Calculated properties

crystal, functional, remark, DFT-r2SCAN reaction barrier for CH4 dissociation starting from the free molecule and clean surface [eV], r2SCAN dissociative adsorption energy of CH4 (adjacent fragments) [eV], CH4 dissociation TS energy (r2SCAN) [eV]
AlB2-type B2Mg (0001), r2SCAN meta-GGA, "on (0001), C next to Mg, H to B and Mg", 1.21, -0.35, 1.21